{"compound": "palladium germanide (Pd₅Ge)", "space_group": "#12", "method": "hybrid DFT (HSE06)", "formation enthalpy [eV/atom]": -0.42}
{"compound": "Ta₂TiSi₃C₆", "space_group": "#156", "method": "r²SCAN+D3(BJ)", "formation enthalpy [eV/atom]": -0.13}
{"compound": "tantalum niobium vanadium silicide (TaNbVSi₆)", "space_group": "#3", "method": "hybrid DFT (HSE06)", "formation enthalpy [eV/atom]": -0.54}
{"compound": "TaW3", "space_group": "P4/mmm", "method": "DFT (PBEsol)", "formation enthalpy [eV/atom]": -0.09}